Simulation summary

adsorbed AlHI2 on Al/Ni-terminated NiAl(110) was studied in optB88-vdW//rev-vdW-DF2 (remark: the same calculation in rev-vdW-DF2 missed its lab check on binding energies), where its Gibbs adsorption energy within the harmonic approximation at 200 °C and 10 Pa equals -0.76 eV, its Gibbs adsorption energy within the harmonic approximation at 300 °C and 10 Pa equals -0.49 eV and its Gibbs adsorption energy within the harmonic approximation at 400 °C and 10 Pa equals -0.23 eV.